Simulation summary

## triclinic MgGeSbAs (space group P1, no. 1)
HSE results
remark: doubtful: it includes the strain energy of another functional's geometry
ΔE vs. I212121 order: 62.73 meV per atom

## triclinic AgAlSTe (space group P1, no. 1), ordered, space group P1, 58% unlike pairs
LDA results
remark: doubtful: it includes the strain energy of another functional's geometry
ΔE vs. I212121 order: 0.045 meV per atom

## monoclinic TiSSe (space group C2, no. 5), C2 atomic arrangement
GGA-PBEsol results
ΔE vs. I212121 order: 0.003 meV per atom